First-principles data

Compound & Space group & Functional & Remark & Formation energy [eV/atom] \\
\hline
CdZnSSe & Cm & PET-OMat-S (machine-learned potential) & - & -0.7 \\
In2Ga3Al3N8 & Pm & SCAN & doubtful: it includes the strain energy of another functional's geometry & -0.8 \\